Computed values

* tetragonal ScRhAu2 (I4/mmm, tetragonal): DFT-PBEsol lowest q = 0 optical phonon frequency ν_opt (minus sign if imaginary) 88.55 cm⁻¹
* orthorhombic Ag3AuS2 (Ibam, orthorhombic): DFT-PBEsol (remark: doubtful: it relaxed to a cell whose proportions differ from the given one's by over 8%) lowest q = 0 optical phonon frequency ν_opt (minus sign if imaginary) 24.92 cm⁻¹
* trigonal Fe7Co2 (P-3m1, trigonal): MEAM (force field) lowest q = 0 optical phonon frequency ν_opt (minus sign if imaginary) 116.4 cm⁻¹
* hexagonal Y2PTe (P63/mmc, hexagonal): PET-OMat-S (machine-learned potential) lowest q = 0 optical phonon frequency ν_opt (minus sign if imaginary) 72.42 cm⁻¹